Calculated properties

Task: estimate the rev-vdW-DF2//r²SCAN+rVV10 result for the reaction Mo(C6H6)(C6H6·H)* + H2 → MoH(C6H6)* + C6H6·H2 on amorphous SiO2 with 4.1 OH per nm², carrying the product of O-H* + Mo(C6H6)2 → O-Mo(C6H6)(C6H6·H)* (1.45 nm² cell) (remark: not checked against measurements; a lower path may exist; one patch of a glass that a learned potential made; the precursor's own reaction is doubtful; the saddle covers only part of the step; the slab has a lower form).
Answer: activation barrier from the adsorbed state 0.97 eV and ΔETS (vs. separated reactants) 0.89 eV

Q: What does transition-state theory on r²SCAN-D4//PBE0-D3(BJ) give for the gas-phase reaction GeMe3(NHiPr) → GeMe3(NH2) + propene (remark: not checked against measurements)?
A: The log10 of the high-pressure-limit rate constant in s⁻¹ at 200 °C is -15.5, the log10 of the high-pressure-limit rate constant in s⁻¹ at 300 °C is -10.5 and the log10 of the high-pressure-limit rate constant in s⁻¹ at 400 °C is -7.0.